{"formula": "LuTaS4", "sg": "C2/c", "xc": "r2SCAN+SOC", "me* [m_0]": 0.47}
{"formula": "LiTaO2", "sg": "P63/mmc", "xc": "LDA (VWN)", "me* [m_0]": 1.41}
{"formula": "CoCrO3", "sg": "R-3", "xc": "DFT-PBEsol", "remark": "doubtful: the gap is so narrow that the bands may be inverted", "me* [m_0]": 1.52}
{"formula": "Cu3ScIn2O6", "sg": "C2/m", "xc": "DFT (r2SCAN)", "me* [m_0]": 0.61}
{"formula": "InNbF6", "sg": "Fm-3m", "xc": "DFT (r2SCAN)", "remark": "doubtful", "me* [m_0]": 7.47}
{"formula": "AuSbO4", "sg": "I-4", "xc": "mBEEF", "me* [m_0]": 0.53}
{"formula": "Pb3S2Se", "sg": "P-3m1", "xc": "DFT (LDA)", "remark": "doubtful: the gap is so narrow that the bands may be inverted", "me* [m_0]": 0.10}
{"formula": "ScTiNO2", "sg": "I212121", "xc": "r2SCAN+D3(BJ)", "me* [m_0]": 0.72}
{"formula": "ordered MgGe0.5Si0.5N2", "sg": "I-4", "xc": "optB88-vdW", "me* [m_0]": 0.29}
{"formula": "HfSe2BrCl", "sg": "P1", "xc": "HSE06+D3(BJ)", "remark": "doubtful", "me* [m_0]": 1.34}
{"formula": "CaMg3Se4", "sg": "Pm-3m", "xc": "TASK", "me* [m_0]": 0.34}
{"formula": "MgTa2O6", "sg": "C2/m", "xc": "DFT-PBEsol", "remark": "doubtful", "me* [m_0]": 1.49}
{"formula": "NbS2F2", "sg": "P-1", "xc": "HSE06+D3(BJ)", "me* [m_0]": 1.85}
{"formula": "Lu2BiPO6", "sg": "R3m", "xc": "DFT-PBEsol", "me* [m_0]": 0.96}
{"formula": "Pb4ZnSSe4", "sg": "R3m", "xc": "DFT-PBEsol", "me* [m_0]": 0.65}
{"formula": "CsScSe2", "sg": "R-3m", "xc": "DFT-PBEsol", "me* [m_0]": 0.50}
{"formula": "Mg4CdSSe4", "sg": "Imm2", "xc": "vdW-DF2", "me* [m_0]": 0.19}
{"formula": "ordered Rb0.5Na0.5Br", "sg": "P4/nmm", "xc": "DFT (LDA)", "me* [m_0]": 0.34}
{"formula": "ordered GaP0.4As0.4Sb0.2", "sg": "I-4m2", "xc": "DFT (r2SCAN)", "me* [m_0]": 0.08}
{"formula": "Sc2Si2Se7", "sg": "C2/m", "xc": "DFT (r2SCAN)", "me* [m_0]": 0.32}
{"formula": "Cd2HfO4", "sg": "C2/m", "xc": "DFT (LDA)", "me* [m_0]": 0.28}
{"formula": "Cs3K2AgSb2", "sg": "R-3m", "xc": "DFT-PBEsol", "me* [m_0]": 0.19}
{"formula": "AgCuAl2S4", "sg": "I-42m", "xc": "r2SCAN+D3(BJ)", "me* [m_0]": 0.25}
{"formula": "ScAl4As5", "sg": "I-4", "xc": "DFT (r2SCAN)", "me* [m_0]": 0.60}